Compound  Symmetry  Case  Theory  Remark  Result
Rh  Fm-3m  Re replacing Rh at the coherent twin interface with (111) twin plane  r²SCAN  -  QTAIM charge of Re in the site adjacent to the fault plane 0.64 e; shortest interatomic distance from Re at the site adjacent to the fault plane (closest site) 2.655 angstrom; QTAIM charge of Re at a site remote from the fault 0.65 e; Re nearest-neighbour distance far from the fault plane 2.663 angstrom; defect relaxation volume away from the fault, in the bulk-like region 0.7 Å3
CHOH adsorbed on Ru(0001) precovered with 1.9 (Cp) per nm²  -  1.59 nm² cell  rev-vdW-DF2  an adsorbed state may be short-lived  nearest surface Ru distance from adsorbate C 2.06 angstrom; nearest surface Ru distance from adsorbate O 2.24 angstrom; C–H bond distance in the adsorbate 1.11 angstrom; C–O bond distance in the adsorbate 1.49 angstrom; O–H bond distance in the adsorbate 0.98 angstrom